Computed values

YScIr2Ga4 in Amm2 / r2SCAN meta-GGA / volume-specific absorption cross-section σ_abs/V of a small sphere in H₂O (400–700 nm): 18 μm²/μm³ / volume-specific absorption cross-section σ_abs/V of a small sphere in H₂O (700–1350 nm): 5.9 μm²/μm³
Co2NiSi2 in Pmma / r2SCAN meta-GGA / volume-specific absorption cross-section σ_abs/V of a small sphere in H₂O (400–700 nm): 20 μm²/μm³ / volume-specific absorption cross-section σ_abs/V of a small sphere in H₂O (700–1350 nm): 4.4 μm²/μm³
Hf2ZrAs in Cmcm / r2SCAN meta-GGA / volume-specific absorption cross-section σ_abs/V of a small sphere in H₂O (400–700 nm): 14 μm²/μm³ / volume-specific absorption cross-section σ_abs/V of a small sphere in H₂O (700–1350 nm): 4.4 μm²/μm³
Ba2AuGa in P2_1/m / r2SCAN meta-GGA / volume-specific absorption cross-section σ_abs/V of a small sphere in H₂O (400–700 nm): 28 μm²/μm³ / volume-specific absorption cross-section σ_abs/V of a small sphere in H₂O (700–1350 nm): 7.3 μm²/μm³